Calculated properties

compound; symmetry; theory; remark; result
Y3Zr2N4; P-3m1; r2SCAN+rVV10; not an altermagnet; maximum spin polarization of the current over all directions 0.00 %
Mn2CoGe2; P-6m2; r2SCAN; not an altermagnet; "maximum spin polarization of the current over all directions 0.00 %; maximum altermagnetic spin splitting 0.00 eV; average altermagnetic spin splitting 0.000 eV"
Sr2N2S; P4_2/mmc; r2SCAN; not an altermagnet; "maximum spin polarization of the current over all directions 0.00 %; maximum altermagnetic spin splitting 0.00 eV; average altermagnetic spin splitting 0.000 eV"
copper sulfate; C2/c; r2SCAN+U; not an altermagnet; "maximum spin polarization of the current over all directions 0.00 %; maximum altermagnetic spin splitting 0.00 eV; average altermagnetic spin splitting 0.000 eV"
Ca2MnNbO6; P1; r2SCAN; not an altermagnet; "maximum spin polarization of the current over all directions 0.00 %; maximum altermagnetic spin splitting 0.00 eV; average altermagnetic spin splitting 0.000 eV"
spinel Cu2GeO4; I41/amd; r2SCAN+U; not an altermagnet; "maximum spin polarization of the current over all directions 0.00 %; maximum altermagnetic spin splitting 0.00 eV; average altermagnetic spin splitting 0.000 eV"
YCo; I4_1/amd; r2SCAN; -; "maximum spin polarization of the current over all directions 40 %; maximum altermagnetic spin splitting 0.53 eV; average altermagnetic spin splitting 0.097 eV; E(lowest non-altermagnetic order) − E(lowest altermagnetic order) 16.8 meV per magnetic atom"
Co2Ni; Fd-3m; r2SCAN; not an altermagnet; "maximum spin polarization of the current over all directions 0.00 %; maximum altermagnetic spin splitting 0.00 eV; average altermagnetic spin splitting 0.000 eV"
pyrochlore terbium ruthenate; -; r2SCAN; not an altermagnet, but too close in energy to one to be ranked; "maximum spin polarization of the current over all directions 0.00 %; maximum altermagnetic spin splitting 0.00 eV; average altermagnetic spin splitting 0.000 eV"
Cs2Ni3F8; C2/m; r2SCAN+U; not an altermagnet; "maximum spin polarization of the current over all directions 0.00 %; maximum altermagnetic spin splitting 0.00 eV; average altermagnetic spin splitting 0.000 eV"
molybdenum oxydibromide; C2/m; r2SCAN+U+rVV10; -; "maximum spin polarization of the current over all directions 0.00 %; maximum altermagnetic spin splitting 0.00 eV; average altermagnetic spin splitting 0.000 eV"
MnTiO4; I4_1md; r2SCAN; not an altermagnet; "maximum spin polarization of the current over all directions 0.00 %; maximum altermagnetic spin splitting 0.00 eV; average altermagnetic spin splitting 0.000 eV"
Li2CrVO4; P4_122; r2SCAN+U; not an altermagnet; "maximum spin polarization of the current over all directions 0.00 %; maximum altermagnetic spin splitting 0.00 eV; average altermagnetic spin splitting 0.000 eV"
Cu3Mo2O9; P-1; r2SCAN+U; not an altermagnet; "maximum spin polarization of the current over all directions 0.00 %; maximum altermagnetic spin splitting 0.00 eV; average altermagnetic spin splitting 0.000 eV"
trivanadium pentoxide; C2/c; r2SCAN+U; not an altermagnet; "maximum spin polarization of the current over all directions 0.00 %; maximum altermagnetic spin splitting 0.00 eV; average altermagnetic spin splitting 0.000 eV"
CuCl2; I41/a; r2SCAN+U; not an altermagnet; "maximum spin polarization of the current over all directions 0.00 %; maximum altermagnetic spin splitting 0.00 eV; average altermagnetic spin splitting 0.000 eV"
DyFeC; P4_2/mmc; r2SCAN; not an altermagnet; "maximum spin polarization of the current over all directions 0.00 %; maximum altermagnetic spin splitting 0.00 eV; average altermagnetic spin splitting 0.000 eV"
CsMo2Br7; I4_1/amd; r2SCAN+U+rVV10; not an altermagnet; "maximum spin polarization of the current over all directions 0.00 %; maximum altermagnetic spin splitting 0.00 eV; average altermagnetic spin splitting 0.000 eV"
Ti4O5; I4/m; r2SCAN+U; not an altermagnet; "maximum spin polarization of the current over all directions 0.00 %; maximum altermagnetic spin splitting 0.00 eV; average altermagnetic spin splitting 0.000 eV"
LaCoGe; I4_1md; r2SCAN; not an altermagnet, but too close in energy to one to be ranked; "maximum spin polarization of the current over all directions 0.00 %; maximum altermagnetic spin splitting 0.00 eV; average altermagnetic spin splitting 0.000 eV"
NiVO(AsO4); Pnma; r2SCAN+U; -; "maximum spin polarization of the current over all directions 0.00 %; maximum altermagnetic spin splitting 0.00 eV; average altermagnetic spin splitting 0.000 eV; E(lowest non-altermagnetic order) − E(lowest altermagnetic order) -1.2 meV per magnetic atom"
K2MnO4; Pnma; r2SCAN+U; -; "maximum spin polarization of the current over all directions 0.00 %; maximum altermagnetic spin splitting 0.00 eV; average altermagnetic spin splitting 0.000 eV; E(lowest non-altermagnetic order) − E(lowest altermagnetic order) -0.4 meV per magnetic atom"
Ni2P2O7; Fdd2; r2SCAN+U; not an altermagnet; "maximum spin polarization of the current over all directions 0.00 %; maximum altermagnetic spin splitting 0.00 eV; average altermagnetic spin splitting 0.000 eV"
Mg11Ti4O16; C2; r2SCAN+U; not an altermagnet; "maximum spin polarization of the current over all directions 0.00 %; maximum altermagnetic spin splitting 0.00 eV; average altermagnetic spin splitting 0.000 eV"